According to PBEsol+D3(BJ), CuHg2GaTe4 (#82) has a calculated energy band gap of 0.00 eV.
At the r2SCAN level, Ga4P2AsSb (#156) (remark: without LO-TO splitting) shows a maximum zone-center phonon frequency (no LO-TO splitting) of 367 cm^-1.